Computed values

| crystal | space group | theory | static dielectric constant used in AMSET | effective polar phonon frequency in energy units [meV] |
|---|---|---|---|---|
| In4AsP3 | Amm2, No. 38 | phonons at Γ and the response to a field (r2SCAN) | 13.4 | 38 |